Calculated properties

AlCl₃ adsorbed on Si(111) with monolayer OH termination of the top Si atoms, not dissociated, surface concentration 0.87E14 cm-2
functional: r2SCAN+rVV10
remark: an idealized termination
surface deformation energy: 0.73 eV
adsorbate contribution to the deformation energy: 0.64 eV
interaction energy of the strained adsorbate and surface in the distortion/interaction analysis: -3.30 eV
E_ads,nl (nonlocal dispersion part of the adsorption energy): -0.32 eV
ΔZPVE upon adsorption: 0.04 eV
top harmonic vibrational wavenumber of the adsorbate: 559 cm^-1

acetylacetone (enol) adsorbed on β-Si3N4(0001) with 6.0 OH and 6.0 NH per nm², not dissociated, surface concentration 0.67E14 cm-2
functional: r2SCAN+rVV10
remark: the surface is metastable, as it has a lower form
surface deformation energy: 0.20 eV
adsorbate contribution to the deformation energy: 0.05 eV
interaction energy of the strained adsorbate and surface in the distortion/interaction analysis: -1.05 eV
E_ads,nl (nonlocal dispersion part of the adsorption energy): -0.32 eV

Cl₂ on the (0001) face of low-quartz SiO₂ bearing 9.7 geminal silanol groups per nm², not dissociated, surface concentration 0.70E14 cm-2
functional: r2SCAN+rVV10
surface deformation energy: 0.01 eV
adsorbate contribution to the deformation energy: 0.00 eV
interaction energy of the strained adsorbate and surface in the distortion/interaction analysis: -0.29 eV
E_ads,nl (nonlocal dispersion part of the adsorption energy): -0.15 eV
ΔZPVE upon adsorption: 0.01 eV
top harmonic vibrational wavenumber of the adsorbate: 542 cm^-1

NMe3 adsorbed on bare TiN(100), coverage 0.86 per nm², intact
functional: r2SCAN+rVV10
surface deformation energy: 0.09 eV
adsorbate contribution to the deformation energy: 0.03 eV
interaction energy of the strained adsorbate and surface in the distortion/interaction analysis: -1.24 eV
E_ads,nl (nonlocal dispersion part of the adsorption energy): -0.41 eV

HF adsorbed on bare Ge(111), with adatoms and rest atoms (2×2), coverage 0.60 per nm², intact
functional: r2SCAN+rVV10
surface deformation energy: 0.02 eV
adsorbate contribution to the deformation energy: 0.02 eV
interaction energy of the strained adsorbate and surface in the distortion/interaction analysis: -0.36 eV
E_ads,nl (nonlocal dispersion part of the adsorption energy): -0.05 eV
ΔZPVE upon adsorption: 0.04 eV
top harmonic vibrational wavenumber of the adsorbate: 3481 cm^-1

EtCOOH adsorbed on fluorinated monoclinic HfO2(-111), with 18.3 F per nm², not dissociated, surface concentration 0.76E14 cm-2
functional: r2SCAN+rVV10
remark: the surface is metastable, as it has a lower form; a bond of the surface opens
surface deformation energy: 0.85 eV
adsorbate contribution to the deformation energy: 0.21 eV
interaction energy of the strained adsorbate and surface in the distortion/interaction analysis: -2.62 eV
E_ads,nl (nonlocal dispersion part of the adsorption energy): -0.36 eV

SiHMe3 adsorbed on amorphous Al2O3 with 7.2 OH per nm², coverage 0.90 per nm², intact
functional: r2SCAN+rVV10
remark: one small patch, and a learned potential made the glass; the surface is metastable, as it has a lower form
surface deformation energy: 0.03 eV
adsorbate contribution to the deformation energy: 0.04 eV
interaction energy of the strained adsorbate and surface in the distortion/interaction analysis: -0.66 eV
E_ads,nl (nonlocal dispersion part of the adsorption energy): -0.36 eV

HCOOH adsorbed on the clean RuO₂(110) surface, not dissociated, surface concentration 0.85E14 cm-2
functional: r2SCAN+rVV10
remark: the slab's magnetism is unchecked; the slab's magnetism is probably much exaggerated; at best metastable, as a reacted form is lower in r2SCAN+rVV10
surface deformation energy: 0.10 eV
adsorbate contribution to the deformation energy: 0.10 eV
interaction energy of the strained adsorbate and surface in the distortion/interaction analysis: -1.69 eV
E_ads,nl (nonlocal dispersion part of the adsorption energy): -0.27 eV
ΔZPVE upon adsorption: 0.06 eV
top harmonic vibrational wavenumber of the adsorbate: 3260 cm^-1

2,2,6,6-tetramethyl-3,5-heptanedione (enol) adsorbed on Mo(110), with half a layer of O in threefold hollows (2×1), not dissociated, surface concentration 0.55E14 cm-2
functional: r2SCAN+rVV10
remark: at best metastable, as a reacted form is lower in r2SCAN+rVV10
surface deformation energy: 0.22 eV
adsorbate contribution to the deformation energy: 0.37 eV
interaction energy of the strained adsorbate and surface in the distortion/interaction analysis: -1.91 eV
E_ads,nl (nonlocal dispersion part of the adsorption energy): -0.89 eV

CF₂ adsorbed on the hydroxylated anatase TiO₂ (001) surface (4.7 terminal OH nm⁻²), not dissociated, surface concentration 0.78E14 cm-2
functional: r2SCAN+rVV10
remark: the gap nearly closes, so it's sensitive to the cell and method; the real surface's reconstruction is left out; a bond of the surface opens
surface deformation energy: 5.09 eV
adsorbate contribution to the deformation energy: 0.16 eV
interaction energy of the strained adsorbate and surface in the distortion/interaction analysis: -6.80 eV
E_ads,nl (nonlocal dispersion part of the adsorption energy): -0.20 eV
ΔZPVE upon adsorption: 0.15 eV
top harmonic vibrational wavenumber of the adsorbate: 1109 cm^-1

ZnCl2 adsorbed on bare wurtzite ZnO(10-10), coverage 0.75 per nm², intact
functional: r2SCAN+rVV10
surface deformation energy: 1.08 eV
adsorbate contribution to the deformation energy: 0.81 eV
interaction energy of the strained adsorbate and surface in the distortion/interaction analysis: -4.83 eV
E_ads,nl (nonlocal dispersion part of the adsorption energy): -0.36 eV
ΔZPVE upon adsorption: 0.02 eV
top harmonic vibrational wavenumber of the adsorbate: 329 cm^-1

WF₆ adsorbed on the clean GaN(101̄0) surface, not dissociated, surface concentration 1.01E14 cm-2
functional: r2SCAN+rVV10
remark: partly dissociated, with a bond stretched by over 18%
surface deformation energy: 1.05 eV
adsorbate contribution to the deformation energy: 4.27 eV
interaction energy of the strained adsorbate and surface in the distortion/interaction analysis: -7.92 eV
E_ads,nl (nonlocal dispersion part of the adsorption energy): -0.47 eV